DFT results

Ba2Al2Te5 (Aea2) by r²SCAN => magnetization M 0.00 μB/atom
Mg3Si9B36C (R3m) by r²SCAN => density 2.51 g/cc, decomposition energy ΔE_d (compound minus competing phases) -2 meV per atom, E_coh 5.80 eV/atom
hexagonal YPO4 (P6222) by r²SCAN => ε_elec from r2SCAN 2.77
BaOs2O6 (P4/mmm) by r²SCAN => ΔE_f -1.57 eV/atom
Li2CdGe (F-43m) by HSEsol => V/N 16.2 Å³/atom
MnCrF7 (C222_1) by r2SCAN+U+rVV10 => ΔE_f -2.69 eV/atom
Pd2HgPb (Fm-3m), (211) facet by r2SCAN+rVV10 => surface energy 1.02 J/m²
La4O5 (P-3m1) by r2SCAN+rVV10 => ΔE_f -3.45 eV/atom
NaZnAlN2 (P2/m) by r²SCAN => density 4.02 g/cc, E_coh 3.86 eV/atom
TiPtCu2 (I-4m2) by r²SCAN => V/N 13.5 Å³/atom
GaSnTe (R-3m) by r2SCAN+rVV10 => B_0 28 GPa
CmSI (Pmmn) by r2SCAN with spin-orbit coupling, self-consistent => K (self-consistent r2SCAN+SOC) 1.38 MJ/m³, MCA energy per magnetic atom calculated self-consistently with r²SCAN 0.921 meV
P2O5 (C2221) by r²SCAN => density 2.40 g/cc, decomposition energy ΔE_d (compound minus competing phases) 58 meV per atom, E_coh 5.03 eV/atom; vs measured: P4O10 (amorphous): cohesive energy 1626.8 kcal/mol (atomization enthalpy at 298 K, thermochemical enthalpies); P4O10 (phase not stated): density 2300 kg/m³ (298 K)
Fe4NiPt2 (I4/mmm) by r²SCAN => V/N 13.0 Å³/atom
Ni2Pd5Se4 (P2_12_12) by r²SCAN => V/N 16.6 Å³/atom
CuBi (R-3m) by optB86b-vdW => ΔE_f 0.11 eV/atom